Calculated properties

r2SCAN+rVV10 gives a rearranged form of bare monoclinic HfO2(001), after replacing 5.7 O per nm² by S (1.05 nm² supercell) (remark: a rebuilt layer, which a real surface needn't reach; from a provisional projection) a mean S-Hf ICOHP (added S bonded to 2 Hf) of -5.15 eV and a mean S-Hf bond order ICOBI (added S bonded to 2 Hf) of 0.96.